Relaxed structures from a DFT study of interstitial H at the 90° Shockley partial in C (Fd-3m)

They can include metastable forms and reference structures, such as a clean host or a free molecule. Learned potentials proposed many of the starting structures, and made any amorphous part.

The defect in the dipole's cell (C576H, charge +1), relaxed in r2SCAN:
577
Lattice="12.3639 -12.4029 0.0097 13.8274 12.4029 -0.0127 0 0 10.0687" pbc="T T T"
C 12.936 -10.569 0.013
C 14.345 -10.037 0.016
C 14.284 -8.492 0.011
C 11.38 -7.986 0.008
C 15.706 -7.961 0.008
C 6.922 -6.468 0.013
C 11.348 -6.435 0.008
C 15.691 -6.435 0.007
C 12.804 -5.923 0.008
C 12.82 -4.379 0.007
C 17.145 -4.411 0.006
C 5.402 -3.852 0.004
C 14.284 -3.874 0.006
C 18.592 -3.926 0.018
C 9.898 -3.843 0.005
C 18.623 -2.399 0.026
C 22.823 -2.413 0.001
C 9.959 -2.288 0.008
C 14.349 -2.332 0.003
C 2.362 -1.816 0.015
C 11.475 -1.79 0.006
C 2.2 -0.248 0.032
C 11.625 -0.244 0.016
C 0.713 0.264 0.015
C 4.982 0.316 0.046
C 13.109 0.259 0.002
C 13.246 1.806 0.004
C 4.837 1.892 0.006
C 8.997 1.93 0.018
C 19.192 2.216 0.025
C 14.732 2.312 -0.001
C 10.429 2.378 0.006
C 19.257 3.806 0.024
C 10.485 3.904 0.005
C 14.81 3.858 0.002
C 20.765 4.341 0.004
C 11.931 4.397 0.003
C 16.295 4.363 0.002
C 7.639 5.949 -0.002
C 11.954 5.929 0.003
C 16.316 5.92 0.002
C 9.079 6.44 0.011
C 13.399 6.442 0
C 17.787 6.44 0.004
C 9.075 7.951 0.024
C 13.382 7.983 -0.001
C 17.768 8.007 -0.002
C 10.5 8.468 -0.001
C 14.821 8.505 -0.002
C 14.758 10.052 -0.002
C 11.856 10.545 -0.01
C 20.067 -1.93 0.116
C 8.775 0.447 0.174
C 20.38 -0.446 0.405
C 7.274 0.458 0.842
C 21.893 -0.426 1.096
C 6.947 1.945 1.139
C 7.662 -3.816 1.234
C 7.674 -2.234 1.203
C 9.263 -1.741 1.249
C 18.042 -0.36 1.231
C 15.281 0.237 1.24
C 24.751 0.245 1.247
C 8.327 2.476 1.248
C 5.484 4.459 1.231
C 10.78 -10.586 1.268
C 12.197 -10.05 1.272
C 12.12 -8.502 1.27
C 16.429 -8.47 1.261
C 9.187 -8.004 1.269
C 13.553 -7.98 1.269
C 9.143 -6.44 1.265
C 13.529 -6.439 1.267
C 17.843 -6.438 1.255
C 19.285 -5.954 1.265
C 6.18 -5.944 1.27
C 10.613 -5.92 1.268
C 14.973 -5.926 1.266
C 19.29 -4.455 1.277
C 6.17 -4.351 1.259
C 10.621 -4.363 1.267
C 14.99 -4.394 1.265
C 20.72 -3.963 1.313
C 12.104 -3.859 1.267
C 16.439 -3.899 1.264
C 16.49 -2.367 1.261
C 3.131 -2.323 1.275
C 12.169 -2.314 1.268
C 17.934 -1.898 1.268
C 22.113 -1.932 1.262
C 4.591 -1.763 1.283
C 13.657 -1.81 1.263
C 13.789 -0.265 1.256
C 4.439 -0.201 1.343
C 9.515 -0.19 1.312
C 2.896 0.291 1.304
C 10.971 0.282 1.283
C 19.57 1.599 1.345
H 20.802 1.714 1.274
C 11.098 1.833 1.269
C 15.427 1.781 1.254
C 2.719 1.854 1.268
C 12.561 2.33 1.265
C 16.943 2.272 1.254
C 21.826 2.322 1.253
C 4.105 2.403 1.259
C 17.019 3.833 1.26
C 21.538 3.838 1.258
C 12.633 3.873 1.262
C 8.347 3.962 1.258
C 18.521 4.336 1.274
C 9.784 4.428 1.262
C 14.098 4.38 1.261
C 9.799 5.94 1.268
C 14.123 5.925 1.26
C 18.531 5.921 1.264
C 11.236 6.443 1.262
C 15.584 6.44 1.259
C 11.223 7.97 1.261
C 15.565 7.994 1.258
C 12.648 8.494 1.257
C 17.021 8.525 1.258
C 12.592 10.035 1.252
C 14.005 10.566 1.254
C 13.861 12.136 1.254
C 20.714 -2.464 1.351
C 19.473 0.117 1.471
C 7.371 -0.159 2.316
C 22.509 0.208 2.443
C 6.208 2.47 2.435
C 12.938 -10.569 2.533
C 14.346 -10.035 2.535
C 9.931 -8.518 2.532
C 14.284 -8.494 2.529
C 11.378 -7.989 2.53
C 15.705 -7.968 2.525
C 6.921 -6.47 2.525
C 11.347 -6.438 2.527
C 15.689 -6.442 2.524
C 8.396 -5.925 2.521
C 12.804 -5.924 2.526
C 17.124 -5.939 2.518
C 12.82 -4.38 2.525
C 17.135 -4.43 2.523
C 8.397 -4.341 2.511
C 18.573 -3.964 2.528
C 14.283 -3.875 2.523
C 5.433 -3.822 2.523
C 9.892 -3.836 2.526
C 18.586 -2.482 2.538
C 22.824 -2.398 2.526
C 9.942 -2.278 2.53
C 14.347 -2.334 2.521
C 5.392 -2.222 2.515
C 2.354 -1.818 2.529
C 11.469 -1.786 2.532
C 15.807 -1.841 2.518
C 7.021 -1.7 2.451
C 15.923 -0.294 2.505
C 24.047 -0.292 2.482
C 2.194 -0.248 2.538
C 11.618 -0.243 2.546
C 17.373 0.172 2.48
C 0.718 0.263 2.522
C 13.113 0.26 2.531
C 17.594 1.723 2.544
C 13.249 1.806 2.524
C 22.413 1.775 2.514
C 4.811 1.942 2.526
C 8.966 1.879 2.517
C 14.735 2.311 2.519
C 23.856 2.33 2.524
C 10.414 2.355 2.524
C 19.255 3.806 2.544
C 10.476 3.893 2.521
C 14.812 3.859 2.519
C 6.204 3.967 2.472
C 20.765 4.336 2.525
C 11.927 4.391 2.521
C 16.298 4.363 2.519
C 7.633 4.456 2.509
C 11.951 5.926 2.52
C 16.319 5.924 2.517
C 7.639 5.956 2.52
C 9.081 6.44 2.53
C 13.398 6.44 2.518
C 17.795 6.446 2.52
C 9.078 7.947 2.545
C 13.381 7.982 2.516
C 17.778 8.024 2.515
C 10.499 8.473 2.523
C 14.819 8.503 2.515
C 14.754 10.05 2.513
C 11.852 10.549 2.507
C 19.967 -1.946 2.647
C 8.822 0.318 2.553
C 19.193 2.225 2.6
C 5.032 0.444 2.698
C 19.625 -0.465 2.946
C 6.522 0.453 3.376
C 18.128 -0.455 3.618
C 21.946 -0.31 3.736
C 6.851 1.933 3.671
C 10.766 -10.588 3.791
C 12.189 -10.052 3.793
C 12.117 -8.505 3.79
C 16.427 -8.464 3.788
C 9.168 -8.007 3.788
C 13.551 -7.982 3.788
C 9.14 -6.443 3.782
C 13.528 -6.441 3.786
C 17.845 -6.438 3.775
C 6.179 -5.946 3.785
C 10.61 -5.921 3.784
C 14.971 -5.928 3.783
C 19.286 -5.948 3.788
C 6.17 -4.354 3.778
C 10.622 -4.365 3.783
C 14.988 -4.398 3.783
C 19.291 -4.445 3.797
C 20.725 -3.954 3.818
C 12.105 -3.86 3.783
C 16.433 -3.906 3.781
C 7.658 -3.817 3.769
C 16.483 -2.383 3.781
C 3.121 -2.332 3.781
C 12.172 -2.315 3.785
C 7.666 -2.231 3.751
C 17.915 -1.937 3.77
C 22.09 -1.888 3.776
C 4.559 -1.765 3.779
C 13.66 -1.809 3.781
C 9.224 -1.741 3.809
C 13.793 -0.264 3.784
C 4.29 -0.194 3.841
C 15.276 0.239 3.772
C 24.742 0.247 3.755
C 2.845 0.285 3.807
C 10.921 0.289 3.818
C 11.089 1.833 3.788
C 15.424 1.785 3.783
C 2.714 1.858 3.787
C 12.559 2.328 3.782
C 16.937 2.284 3.787
C 21.592 2.3 3.783
C 4.105 2.418 3.787
C 8.291 2.395 3.759
C 17.018 3.839 3.78
C 21.53 3.848 3.781
C 8.329 3.925 3.767
C 12.632 3.872 3.779
C 18.521 4.344 3.791
C 9.775 4.41 3.779
C 14.099 4.379 3.778
C 5.487 4.455 3.752
C 9.793 5.93 3.784
C 14.123 5.924 3.776
C 18.531 5.923 3.78
C 11.234 6.436 3.778
C 15.584 6.438 3.776
C 11.223 7.963 3.776
C 15.564 7.991 3.773
C 12.648 8.493 3.773
C 17.016 8.52 3.773
C 12.592 10.037 3.769
C 14.007 10.567 3.77
C 13.864 12.136 3.761
C 20.714 -2.448 3.852
C 9.368 -0.194 3.858
C 20.128 1.715 3.85
C 20.491 0.179 3.98
C 6.429 -0.179 4.83
C 9.917 -8.522 5.047
C 14.283 -8.492 5.047
C 11.368 -7.991 5.047
C 15.705 -7.961 5.044
C 6.921 -6.466 5.046
C 11.343 -6.439 5.044
C 15.691 -6.435 5.042
C 8.396 -5.928 5.038
C 12.801 -5.924 5.044
C 17.131 -5.929 5.036
C 8.401 -4.35 5.028
C 12.819 -4.38 5.043
C 17.146 -4.41 5.042
C 5.402 -3.852 5.038
C 14.285 -3.873 5.041
C 9.897 -3.843 5.04
C 22.824 -2.416 5.033
C 5.343 -2.294 5.028
C 9.958 -2.289 5.042
C 14.351 -2.33 5.04
C 11.475 -1.79 5.041
C 15.822 -1.836 5.033
C 6.797 -1.726 4.962
C 15.986 -0.293 5.004
C 24.088 -0.286 5.013
C 17.541 0.19 4.964
C 22.639 0.194 4.978
C 13.11 0.259 5.039
C 17.688 1.735 5.011
C 13.247 1.806 5.041
C 22.373 1.762 5.038
C 4.837 1.892 5.041
C 14.735 2.313 5.038
C 23.815 2.331 5.039
C 10.429 2.378 5.041
C 6.21 2.45 4.968
C 19.266 3.812 5.049
C 10.484 3.904 5.039
C 14.812 3.859 5.037
C 6.2 3.956 5.001
C 20.757 4.349 5.04
C 7.632 4.446 5.024
C 11.931 4.397 5.037
C 16.298 4.363 5.038
C 7.639 5.949 5.032
C 11.953 5.93 5.037
C 16.317 5.92 5.036
C 9.079 6.44 5.045
C 13.399 6.442 5.035
C 17.788 6.439 5.038
C 13.382 7.983 5.033
C 17.768 8.006 5.032
C 10.5 8.467 5.031
C 14.821 8.505 5.033
C 14.757 10.052 5.032
C 11.854 10.545 5.023
C 12.933 -10.569 5.052
C 14.343 -10.037 5.053
C 18.593 -3.925 5.053
C 18.628 -2.397 5.062
C 20.071 -1.932 5.148
C 2.361 -1.816 5.05
C 2.199 -0.248 5.067
C 11.625 -0.244 5.052
C 0.711 0.264 5.051
C 4.982 0.316 5.081
C 8.997 1.93 5.052
C 19.255 2.229 5.067
C 9.075 7.95 5.058
C 8.775 0.447 5.208
C 20.4 -0.453 5.441
C 7.274 0.458 5.877
C 21.894 -0.443 6.121
C 7.674 -2.234 6.238
C 6.947 1.945 6.173
C 10.753 -10.587 6.303
C 12.181 -10.051 6.307
C 12.113 -8.504 6.304
C 16.429 -8.469 6.296
C 9.151 -8.026 6.304
C 13.549 -7.981 6.304
C 9.131 -6.451 6.3
C 13.528 -6.439 6.302
C 17.843 -6.438 6.289
C 19.286 -5.954 6.3
C 6.18 -5.942 6.304
C 10.605 -5.926 6.302
C 14.973 -5.925 6.3
C 19.291 -4.455 6.311
C 6.17 -4.35 6.294
C 10.618 -4.366 6.301
C 14.992 -4.391 6.299
C 20.72 -3.965 6.348
C 12.103 -3.861 6.302
C 16.443 -3.894 6.298
C 7.662 -3.816 6.268
C 16.502 -2.357 6.296
C 3.131 -2.323 6.309
C 12.169 -2.314 6.302
C 17.952 -1.881 6.303
C 22.115 -1.939 6.294
C 4.591 -1.764 6.317
C 13.658 -1.809 6.297
C 9.262 -1.741 6.284
C 13.793 -0.264 6.29
C 18.093 -0.321 6.267
C 9.514 -0.19 6.346
C 15.289 0.239 6.274
C 24.74 0.246 6.282
C 2.895 0.291 6.338
C 10.97 0.283 6.318
C 11.098 1.833 6.303
C 15.441 1.782 6.288
C 2.719 1.855 6.303
C 21.537 2.222 6.304
C 12.561 2.33 6.3
C 16.972 2.275 6.289
C 4.105 2.403 6.293
C 8.327 2.476 6.283
C 17.029 3.833 6.294
C 21.495 3.817 6.295
C 12.633 3.873 6.297
C 8.347 3.962 6.292
C 18.527 4.336 6.308
C 9.784 4.428 6.297
C 14.099 4.38 6.295
C 5.484 4.459 6.265
C 9.799 5.94 6.302
C 14.123 5.926 6.294
C 18.533 5.92 6.298
C 11.235 6.444 6.296
C 15.585 6.44 6.294
C 11.223 7.97 6.295
C 15.566 7.994 6.292
C 12.648 8.495 6.291
C 17.021 8.525 6.293
C 12.59 10.035 6.286
C 14.003 10.567 6.289
C 13.856 12.137 6.289
C 20.716 -2.468 6.384
C 4.439 -0.201 6.378
C 19.901 1.696 6.37
C 19.548 0.158 6.502
C 7.371 -0.159 7.351
C 8.396 -4.341 7.546
C 5.392 -2.222 7.549
C 7.02 -1.7 7.485
C 15.938 -0.287 7.536
C 24.038 -0.292 7.516
C 17.397 0.186 7.507
C 22.49 0.202 7.478
C 22.341 1.761 7.536
C 14.739 2.311 7.55
C 23.805 2.322 7.543
C 6.208 2.47 7.47
C 6.204 3.967 7.507
C 7.633 4.456 7.543
C 17.779 8.023 7.55
C 14.819 8.503 7.549
C 14.754 10.05 7.547
C 11.85 10.549 7.542
C 12.936 -10.568 7.563
C 14.345 -10.035 7.566
C 9.912 -8.527 7.559
C 14.283 -8.494 7.561
C 11.367 -7.994 7.56
C 15.705 -7.968 7.558
C 6.92 -6.467 7.562
C 11.342 -6.441 7.559
C 15.69 -6.442 7.557
C 8.393 -5.925 7.555
C 12.801 -5.926 7.559
C 17.125 -5.938 7.552
C 12.819 -4.381 7.559
C 17.137 -4.427 7.557
C 18.576 -3.961 7.562
C 14.284 -3.874 7.557
C 5.433 -3.822 7.558
C 9.891 -3.837 7.56
C 18.593 -2.477 7.571
C 22.824 -2.4 7.561
C 9.942 -2.278 7.564
C 14.35 -2.332 7.554
C 2.353 -1.818 7.563
C 11.469 -1.786 7.565
C 15.814 -1.835 7.55
C 2.192 -0.248 7.572
C 11.619 -0.243 7.58
C 0.715 0.264 7.555
C 8.822 0.318 7.587
C 13.114 0.261 7.563
C 17.648 1.735 7.57
C 13.25 1.806 7.556
C 4.812 1.942 7.56
C 8.965 1.879 7.551
C 19.247 2.233 7.618
C 10.414 2.355 7.558
C 19.262 3.81 7.587
C 10.476 3.893 7.556
C 14.814 3.859 7.552
C 20.757 4.346 7.559
C 11.927 4.391 7.555
C 16.301 4.363 7.552
C 11.951 5.926 7.554
C 16.32 5.924 7.551
C 7.639 5.956 7.555
C 9.081 6.44 7.565
C 13.397 6.44 7.552
C 17.796 6.446 7.554
C 9.078 7.947 7.58
C 13.381 7.982 7.55
C 10.498 8.472 7.559
C 19.974 -1.942 7.681
C 5.032 0.444 7.732
C 19.645 -0.458 7.976
C 6.522 0.453 8.41
C 18.134 -0.452 8.645
C 6.851 1.933 8.705
C 10.766 -10.588 8.807
C 12.19 -10.052 8.816
C 12.117 -8.504 8.818
C 16.427 -8.464 8.822
C 9.168 -8.007 8.819
C 13.551 -7.982 8.819
C 9.14 -6.443 8.815
C 13.528 -6.441 8.818
C 17.845 -6.438 8.808
C 6.179 -5.945 8.821
C 10.61 -5.921 8.817
C 14.971 -5.928 8.816
C 19.286 -5.947 8.822
C 6.17 -4.354 8.814
C 10.622 -4.365 8.816
C 14.988 -4.397 8.816
C 19.291 -4.444 8.831
C 12.105 -3.86 8.817
C 16.434 -3.905 8.814
C 7.658 -3.817 8.804
C 16.485 -2.381 8.812
C 3.121 -2.332 8.815
C 12.173 -2.315 8.818
C 7.666 -2.231 8.786
C 17.918 -1.934 8.801
C 22.09 -1.888 8.816
C 4.559 -1.765 8.813
C 13.66 -1.809 8.813
C 9.224 -1.741 8.843
C 13.794 -0.264 8.815
C 21.945 -0.31 8.778
C 15.277 0.239 8.8
C 24.74 0.246 8.786
C 2.845 0.285 8.84
C 11.089 1.833 8.822
C 15.426 1.785 8.809
C 2.714 1.858 8.819
C 12.559 2.328 8.814
C 16.937 2.283 8.803
C 21.592 2.299 8.832
C 4.105 2.419 8.82
C 8.291 2.395 8.793
C 17.018 3.839 8.814
C 21.53 3.848 8.815
C 8.33 3.925 8.801
C 12.632 3.872 8.813
C 18.52 4.343 8.827
C 9.775 4.41 8.813
C 14.099 4.379 8.811
C 5.487 4.456 8.786
C 9.793 5.93 8.818
C 14.123 5.924 8.81
C 18.53 5.923 8.817
C 11.234 6.437 8.813
C 15.584 6.438 8.81
C 11.223 7.964 8.812
C 15.564 7.991 8.807
C 12.648 8.493 8.808
C 17.016 8.52 8.807
C 12.592 10.037 8.803
C 14.007 10.567 8.804
C 13.863 12.136 8.794
C 20.725 -3.953 8.854
C 20.714 -2.446 8.888
C 4.29 -0.194 8.874
C 9.368 -0.194 8.892
C 10.921 0.289 8.852
C 20.126 1.716 8.905
C 20.489 0.18 9.025
C 6.429 -0.179 9.864
C 6.797 -1.726 9.997
C 15.974 -0.298 10.034
C 24.093 -0.287 10.049
C 17.519 0.179 9.993
C 22.65 0.199 10.017
C 17.64 1.726 10.034
C 6.21 2.451 10.002
C 6.2 3.957 10.035
C 10.041 -10.064 10.068
C 9.936 -8.513 10.074
C 8.398 -5.928 10.072
C 17.131 -5.929 10.07
C 8.401 -4.35 10.062
C 5.343 -2.294 10.062
C 15.817 -1.84 10.065
C 22.444 1.778 10.055
C 7.632 4.446 10.058
